{"compound": "bare (0001) β-Si3N4", "system": "C atom (bonded to 3 H and Al, and to Si of the surface) of intact adsorbed AlMe2(OiPr), adsorbate coverage of 0.67 per nm²", "method": "r2SCAN+rVV10", "remark": "the surface is metastable, as it has a lower form; at best metastable, as a reacted form is lower", "distance from C to its nearest bonded H neighbour [Å]": 1.09, "largest bond length d(C–H) [Å]": 1.11, "C-Al bond distance [Å]": 2.25, "C(adsorbate)-Si(surface) bond distance [Å]": 1.90, "height above the topmost non-hydrogen atom of the adsorbate-free surface [Å]": 1.4}
{"compound": "bare, distorted (100) surface of cubic TaN", "system": "C atom (bonded to 2 H and 2 C; 2.7 Å above the adsorbate-free surface's top heavy atom) of intact adsorbed BuSH, adsorbate coverage of 0.65 per nm²", "method": "r2SCAN+rVV10", "remark": "the thin slab distorts; the surface is metastable, as it has a lower form", "distance from C to its nearest bonded H neighbour [Å]": 1.10, "largest bond length d(C–H) [Å]": 1.11, "bond distance R(C–C) [Å]": 1.52}
{"compound": "bare AlN(10-10)", "system": "C atom (in C2H6N; bonded to 3 H and N; C-N 1.42 Å) of reacted W(NtBu)2(NMe2)2 (split into C10H24N3W (on Al and N) and C2H6N (on Al)), coverage 0.59 per nm²", "method": "r2SCAN+rVV10", "remark": "other products may be lower", "distance from C to its nearest bonded H neighbour [Å]": 1.09, "largest bond length d(C–H) [Å]": 1.16, "height above the topmost non-hydrogen atom of the adsorbate-free surface [Å]": 2.3}
{"compound": "bare (100) face of TiN", "system": "C atom (in C2H5; bonded to 3 H and C) of the adsorbed product of the step ZnEt2 → ZnEt* + Et*, adsorbate coverage of 0.86 per nm²", "method": "r2SCAN+rVV10", "remark": "the product may have lower forms", "distance from C to its nearest bonded H neighbour [Å]": 1.09, "largest bond length d(C–H) [Å]": 1.10, "bond distance R(C–C) [Å]": 1.52, "height above the topmost non-hydrogen atom of the adsorbate-free surface [Å]": 2.8}
{"compound": "clean m-HfO2(-111)", "system": "C atom (in CH3S; bonded to 3 H and S) of reacted MeSH (split into CH3S (on Hf) and H (on O)), adsorbate coverage of 0.76 per nm²", "method": "r2SCAN+rVV10", "remark": "other products may be lower", "distance from C to its nearest bonded H neighbour [Å]": 1.09, "largest bond length d(C–H) [Å]": 1.10, "C-S bond distance [Å]": 1.82, "height above the topmost non-hydrogen atom of the adsorbate-free surface [Å]": 1.9}
{"compound": "hydroxylated hexagonal La2O3(0001) surface at a coverage of 10.0 OH nm⁻²", "system": "C atom (in C3H9Si; bonded to 3 H and Si; one of 3 alike) of reacted SiMe3Cl (split into C3H9Si (on O) and Cl (on La)), adsorbate coverage of 0.83 per nm²", "method": "r2SCAN+rVV10", "remark": "one of several forms of this termination; the surface is metastable, as it has a lower form; other products may be lower", "distance from C to its nearest bonded H neighbour [Å]": 1.09, "largest bond length d(C–H) [Å]": 1.10, "C-Si bond distance [Å]": 1.88, "height above the topmost non-hydrogen atom of the adsorbate-free surface [Å]": 1.6}
{"compound": "hydroxylated monoclinic ZrO2(-111), with 4.5 bridging OH per nm²", "system": "C atom (bonded to 2 H and 2 C) of intact adsorbed Si(nPr)Cl3, coverage 0.75 per nm²", "method": "r2SCAN+rVV10", "remark": "partly dissociated, with a bond stretched by over 18%; at best metastable, as a reacted form is lower; a bond of the surface opens", "distance from C to its nearest bonded H neighbour [Å]": 1.09, "largest bond length d(C–H) [Å]": 1.10, "bond distance R(C–C) [Å]": 1.52, "height above the topmost non-hydrogen atom of the adsorbate-free surface [Å]": 3.7}